compound  case  functional  length of the new P-Al bond in the product [Å]  length of the new H-As bond in the product [Å]
clean AlAs(110)  reaction PH3(g) → PH2* + H* (dissociative adsorption; PH2 goes to the Al atom and H to the As atom) at two bonded surface atoms (bare Al and bare As), 1.36 nm² cell  r2SCAN+rVV10  2.34  1.51